DFT results

Q: What does DFT (PBEsol) give for Ag_6/SiO₂(101) (α-cristobalite, 2.4 OSiMe3 nm⁻², 2.4 OH nm⁻²) (lowest-energy geometry found, no chemical reaction with the support) (remark: the same calculation in r2SCAN+rVV10 missed its lab check; an atom lies within the surface; may include a change of the surface itself; includes the cost of raising sunken adatoms to the surface; a lower flat form between the capping groups may have been missed; a cluster changed between flat and heaped in this method; the flat form isn't level)?
A: The −E_form per atom of the adsorbed cluster, relative to isolated adatoms (positive = stable) is 1.52 eV and the E_(N−1) + E_1 − E_N (adsorbed clusters and isolated adatom) is 2.29 eV.

Q: What does r2SCAN+rVV10 give for Pd_2 supported on non-terminated Si(100) with a p(2×2) buckled-dimer structure (lowest-energy geometry found, no chemical reaction with the support) (remark: this method missed its lab check; an atom lies within the surface; the intact adatom is only metastable)?
A: The −E_form per atom of the adsorbed cluster, relative to isolated adatoms (positive = stable) is 0.00 eV and the E_(N−1) + E_1 − E_N (adsorbed clusters and isolated adatom) is 0.00 eV.